Mn5SiO12 in No. 65 by r2SCAN+U → bulk modulus 257 GPa
Ti4Co3Pd9 in No. 164 by DFT (r2SCAN) → bulk modulus 189 GPa
Nd2CuAlO6 in No. 14 by DFT (r2SCAN) → bulk modulus 174 GPa
LiCa3IrO6 in No. 167 by DFT (r2SCAN) → bulk modulus 114 GPa
Y2FeSn4 in No. 38 by DFT (r2SCAN) → bulk modulus 67 GPa
CaCu3O4 in No. 223 by r2SCAN+U → bulk modulus 166 GPa
WO2 in No. 60 by r2SCAN+U → bulk modulus 243 GPa
Ni4SbAs3 in No. 164 by DFT (PBEsol) → bulk modulus 146 GPa